Simulation summary

revTPSS gives the AlGaN2 (10-10) surface (R-3m) (thickness t = 5.1 Å) a work function of 4.0 eV.
rSCAN gives the C40 Ge2Ta (0001) surface (thickness t = 9.1 Å) a work function of 4.5 eV.